CH3CH2NHCH3(ads) on Ir(111) was studied in rev-vdW-DF2, where its nearest surface Ir distance from adsorbate N equals 2.20 Å, its d(C–C) in the adsorbate equals 1.51 Å and its maximum C-N bond length within the adsorbate equals 1.50 Å.